Computed values

Q: What does r²SCAN give for NaB3SeO7 (P2_1/c)?
A: The 2p orbital population per B atom (occupied states) is 1.1, the occupied B 2p band center relative to the valence band maximum is -5.56 eV, the 4p orbital population per Se atom (occupied states) is 2.2, the occupied Se 4p band center relative to the valence band maximum is -4.62 eV, the 2p orbital population per O atom (occupied states) is 4.9 and the occupied O 2p band center relative to the valence band maximum is -3.24 eV.

Task: estimate the r²SCAN result for Sr2Pd3GaGe4 (P-4m2).
Answer: 4s orbital population per Ge atom (occupied states) 1.5, Ge 4s-band center vs. E_F (occupied states) -8.58 eV, 4p orbital population per Ge atom (occupied states) 3.0 and Ge 4p-band center vs. E_F (occupied states) -3.01 eV

Q: What does r²SCAN give for ZrTi2Ni (Cmcm)?
A: The 4d orbital population per Zr atom (occupied states) is 3.2, the Zr 4d-band center vs. E_F (occupied states) is -1.58 eV, the 3d orbital population per Ti atom (occupied states) is 2.9, the Ti 3d-band center vs. E_F (occupied states) is -1.59 eV, the 3d orbital population per Ni atom (occupied states) is 8.7 and the Ni 3d-band center vs. E_F (occupied states) is -2.79 eV.

Task: estimate the r²SCAN result for Pd3In7 (Im-3m).
Answer: 4d orbital population per Pd atom (occupied states) 9.3, Pd 4d-band center vs. E_F (occupied states) -3.46 eV, 5s orbital population per In atom (occupied states) 1.2, In 5s-band center vs. E_F (occupied states) -5.27 eV, 5p orbital population per In atom (occupied states) 1.9 and In 5p-band center vs. E_F (occupied states) -3.31 eV

Q: What does r²SCAN+U+rVV10 give for Cr(NH3)4(OH)Cl2·2H2O (P-1)?
A: The 2p orbital population per O atom (occupied states) is 5.0, the occupied O 2p band center relative to the valence band maximum is -3.74 eV, the 3p orbital population per Cl atom (occupied states) is 5.7 and the occupied Cl 3p band center relative to the valence band maximum is -1.16 eV.

Q: What does r²SCAN give for Cu3TeS4 (Pmn2_1)?
A: The 3d orbital population per Cu atom (occupied states) is 9.6, the Cu 3d-band center vs. E_F (occupied states) is -2.44 eV, the 5s orbital population per Te atom (occupied states) is 1.9, the Te 5s-band center vs. E_F (occupied states) is -11.98 eV, the 5p orbital population per Te atom (occupied states) is 3.2 and the 3p orbital population per S atom (occupied states) is 4.7.

Task: estimate the r²SCAN result for Sc9In3O2 (P-3m1).
Answer: 2p orbital population per O atom (occupied states) 5.0 and O 2p-band center vs. E_F (occupied states) -6.86 eV

Q: What does r²SCAN give for Ta2MoCo (Fm-3m)?
A: The 5d orbital population per Ta atom (occupied states) is 3.9, the Ta 5d-band center vs. E_F (occupied states) is -2.62 eV, the 4d orbital population per Mo atom (occupied states) is 5.5, the Mo 4d-band center vs. E_F (occupied states) is -2.36 eV, the 3d orbital population per Co atom (occupied states) is 7.7 and the Co 3d-band center vs. E_F (occupied states) is -2.49 eV.

Task: estimate the r²SCAN+rVV10 result for CsBePaS4 (P2_1/m).
Answer: 5p orbital population per Cs atom (occupied states) 6.0, occupied Cs 5p band center relative to the valence band maximum -7.83 eV, 6d orbital population per Pa atom (occupied states) 2.6, 5f orbital population per Pa atom (occupied states) 1.6, occupied Pa 5f band center relative to the valence band maximum -1.64 eV and 3p orbital population per S atom (occupied states) 4.5

Task: estimate the r²SCAN+rVV10 result for Na3Tl3CaBr8 (R-3m).
Answer: 6s orbital population per Tl atom (occupied states) 1.9, occupied Tl 6s band center relative to the valence band maximum -3.59 eV, 6p orbital population per Tl atom (occupied states) 0.8, 4p orbital population per Br atom (occupied states) 5.6 and occupied Br 4p band center relative to the valence band maximum -1.77 eV

Task: estimate the r²SCAN result for Ce4Pd10In21 (C2/m).
Answer: 5s orbital population per In atom (occupied states) 1.1, In 5s-band center vs. E_F (occupied states) -5.74 eV, 5p orbital population per In atom (occupied states) 2.0 and In 5p-band center vs. E_F (occupied states) -3.15 eV

Q: What does r²SCAN give for Er2Co3Si5 (C2/c)?
A: The 5d orbital population per Er atom (occupied states) is 2.5, the Er 5d-band center vs. E_F (occupied states) is -3.33 eV, the 3d orbital population per Co atom (occupied states) is 8.0, the Co 3d-band center vs. E_F (occupied states) is -2.11 eV, the 3p orbital population per Si atom (occupied states) is 2.8 and the Si 3p-band center vs. E_F (occupied states) is -4.12 eV.

Task: estimate the r²SCAN+U result for Ba2CuMoO6 (C2).
Answer: 5p orbital population per Ba atom (occupied states) 5.9, occupied Ba 5p band center relative to the valence band maximum -10.91 eV, 3d orbital population per Cu atom (occupied states) 9.2, occupied Cu 3d band center relative to the valence band maximum -3.45 eV, 4d orbital population per Mo atom (occupied states) 3.3 and occupied Mo 4d band center relative to the valence band maximum -4.46 eV

Task: estimate the r²SCAN result for TbPdGe (Imm2).
Answer: 5d orbital population per Tb atom (occupied states) 2.1, Tb 5d-band center vs. E_F (occupied states) -2.65 eV, 4d orbital population per Pd atom (occupied states) 9.2, Pd 4d-band center vs. E_F (occupied states) -3.51 eV, 4s orbital population per Ge atom (occupied states) 1.4 and Ge 4s-band center vs. E_F (occupied states) -8.87 eV

Task: estimate the r²SCAN result for HfZr4Ge4 (P41212).
Answer: 5d orbital population per Hf atom (occupied states) 3.2, Hf 5d-band center vs. E_F (occupied states) -1.96 eV, 4d orbital population per Zr atom (occupied states) 3.1, Zr 4d-band center vs. E_F (occupied states) -2.00 eV, 4s orbital population per Ge atom (occupied states) 1.3 and Ge 4s-band center vs. E_F (occupied states) -9.00 eV

Task: estimate the r²SCAN result for WCo (R-3m).
Answer: 5d orbital population per W atom (occupied states) 5.0, W 5d-band center vs. E_F (occupied states) -3.11 eV, 3d orbital population per Co atom (occupied states) 7.8 and Co 3d-band center vs. E_F (occupied states) -2.52 eV

Q: What does r²SCAN give for Hf2Rh3Zn2 (C2/m)?
A: The 5d orbital population per Hf atom (occupied states) is 3.0, the Hf 5d-band center vs. E_F (occupied states) is -2.99 eV, the 4d orbital population per Rh atom (occupied states) is 8.4, the Rh 4d-band center vs. E_F (occupied states) is -2.88 eV, the 3d orbital population per Zn atom (occupied states) is 9.9 and the Zn 3d-band center vs. E_F (occupied states) is -7.34 eV.

Task: estimate the r²SCAN+U result for La2MgCrO6 (P-1).
Answer: 2p orbital population per O atom (occupied states) 4.9 and occupied O 2p band center relative to the valence band maximum -2.54 eV

Q: What does r²SCAN+rVV10 give for Ge(IO3)4 (P-1)?
A: The 2p orbital population per O atom (occupied states) is 4.9 and the occupied O 2p band center relative to the valence band maximum is -2.58 eV.

Q: What does r²SCAN give for LiSr2Co2N3 (C2/c)?
A: The 3d orbital population per Co atom (occupied states) is 7.5, the occupied Co 3d band center relative to the valence band maximum is -2.69 eV, the 2p orbital population per N atom (occupied states) is 4.5 and the occupied N 2p band center relative to the valence band maximum is -3.55 eV.

Task: estimate the r²SCAN result for TiSe (P-6m2).
Answer: 3d orbital population per Ti atom (occupied states) 3.0, Ti 3d-band center vs. E_F (occupied states) -2.29 eV, 4p orbital population per Se atom (occupied states) 4.5 and Se 4p-band center vs. E_F (occupied states) -4.96 eV

Task: estimate the r²SCAN result for Y2InGa3 (Fmmm).
Answer: 4d orbital population per Y atom (occupied states) 2.0, Y 4d-band center vs. E_F (occupied states) -1.94 eV, 5s orbital population per In atom (occupied states) 0.9, In 5s-band center vs. E_F (occupied states) -6.69 eV, 5p orbital population per In atom (occupied states) 2.3 and In 5p-band center vs. E_F (occupied states) -2.80 eV

Q: What does r²SCAN+U+rVV10 give for NiHCl4 (P-1)?
A: The 3d orbital population per Ni atom (occupied states) is 8.3, the occupied Ni 3d band center relative to the valence band maximum is -3.04 eV, the 1s orbital population per H atom (occupied states) is 0.4, the occupied H 1s band center relative to the valence band maximum is -6.14 eV, the 3p orbital population per Cl atom (occupied states) is 5.3 and the occupied Cl 3p band center relative to the valence band maximum is -2.37 eV.

Task: estimate the r²SCAN+U+rVV10 result for Ni(AsF6)2 (P-1).
Answer: 2p orbital population per F atom (occupied states) 5.5 and occupied F 2p band center relative to the valence band maximum -2.32 eV